Relaxed structures from a DFT study of a free-standing (100) film of 6 cation layers cut from non-polar orthorhombic (Pbcn) Hf0.5Zr0.5O2; indexed on a 4.9 × 5.7 × 5.2 Å cell, Hf and Zr in alternate planes, with 1 × (O replaced by 2 F) on each face per 30 Å² cell

They can include metastable forms, forms that only their symmetry keeps from distorting, and reference structures, such as a clean host or a free molecule. Many lattices were held, and may come from another functional. Learned potentials proposed many of the starting structures, and made any amorphous part.

A film (4 F, 6 Hf, 22 O and 6 Zr atoms), relaxed in r2SCAN+rVV10:
38
Lattice="5.2088 0 0 0 5.6945 0 0 0 28.6" pbc="T T F"
F 0.4 0.532 7.044
F 0.514 3.264 6.999
O 2.952 5.301 7.041
Hf 1.406 4.641 8.04
Zr 3.917 0.876 8.188
O 4.871 5.114 9.216
O 2.249 0.517 9.346
O 2.289 3.356 9.364
O 4.839 2.237 9.512
Hf 1.31 1.821 10.589
Zr 3.926 3.875 10.583
O 3.003 2.273 11.709
O 0.437 3.455 11.696
O 0.431 0.592 11.95
O 3.032 5.088 11.966
Zr 3.933 1.063 13.065
Hf 1.337 4.668 13.066
O 2.243 0.576 14.196
O 4.866 5.114 14.186
O 4.866 2.266 14.416
O 2.243 3.423 14.406
Hf 1.336 1.821 15.535
Zr 3.933 3.911 15.537
O 3.032 2.241 16.635
O 0.431 3.439 16.652
O 0.436 0.607 16.906
O 3.003 5.121 16.893
Zr 3.926 1.028 18.018
Hf 1.309 4.668 18.013
O 4.839 5.084 19.089
O 2.288 0.509 19.237
O 2.248 3.364 19.256
O 4.871 2.267 19.385
Zr 3.917 3.723 20.413
Hf 1.405 1.793 20.562
F 0.512 0.416 21.601
O 2.952 2.453 21.56
F 0.399 3.379 21.558

A film (4 F, 6 Hf, 22 O and 6 Zr atoms), relaxed in r2SCAN+rVV10:
38
Lattice="5.2088 0 0 0 5.6945 0 0 0 28.7" pbc="T T F"
F 0.462 3.269 7.02
F 0.354 0.534 7.062
O 2.907 5.303 7.061
Hf 1.36 4.644 8.06
Zr 3.872 0.879 8.208
O 4.825 5.117 9.237
O 2.202 0.522 9.363
O 2.244 3.361 9.385
O 4.794 2.239 9.534
Hf 1.265 1.824 10.61
Zr 3.883 3.877 10.605
O 2.96 2.276 11.731
O 0.394 3.459 11.717
O 0.388 0.597 11.975
O 2.987 5.094 11.985
Zr 3.888 1.064 13.087
Hf 1.295 4.669 13.09
O 2.201 0.575 14.228
O 4.818 5.11 14.199
O 4.818 2.266 14.443
O 2.198 3.425 14.432
Hf 1.285 1.822 15.562
Zr 3.897 3.913 15.562
O 2.978 2.244 16.657
O 0.391 3.437 16.689
O 0.371 0.567 16.897
O 2.982 5.08 16.953
Zr 3.873 1.058 18.042
Hf 1.269 4.703 18.04
O 2.176 0.612 19.137
O 4.856 5.162 19.244
O 4.819 2.304 19.321
O 2.221 3.444 19.379
Hf 1.308 2.021 20.397
Zr 3.991 3.936 20.646
F 2.945 2.303 21.586
O 0.326 3.263 21.598
F 3.058 5.297 21.68

A film (4 F, 6 Hf, 22 O and 6 Zr atoms), relaxed in r2SCAN+rVV10:
38
Lattice="5.2088 0 0 0 5.6945 0 0 0 28.7" pbc="T T F"
F 3.087 2.453 7.008
O 0.355 0.414 7.08
F 2.975 5.151 7.094
Zr 4.022 1.087 8.034
Hf 1.338 4.867 8.282
O 2.251 0.596 9.3
O 4.886 2.315 9.435
O 4.85 5.153 9.359
O 2.205 3.458 9.543
Hf 1.297 1.854 10.639
Zr 3.902 3.904 10.635
O 3.008 2.233 11.726
O 0.397 3.413 11.78
O 0.418 0.591 11.99
O 3.002 5.093 12.016
Zr 3.92 1.061 13.113
Hf 1.312 4.666 13.115
O 4.84 5.106 14.223
O 2.227 0.57 14.253
O 2.227 3.417 14.446
O 4.841 2.259 14.477
Hf 1.313 1.819 15.584
Zr 3.92 3.908 15.587
O 3.003 2.246 16.684
O 0.419 3.438 16.71
O 0.398 0.566 16.92
O 3.009 5.081 16.974
Zr 3.903 1.057 18.065
Hf 1.298 4.701 18.06
O 2.206 0.611 19.157
O 4.851 2.306 19.34
O 4.887 5.163 19.264
O 2.252 3.444 19.4
Hf 1.34 2.02 20.418
Zr 4.023 3.935 20.666
F 2.976 2.305 21.607
O 0.357 3.262 21.62
F 3.093 5.302 21.692
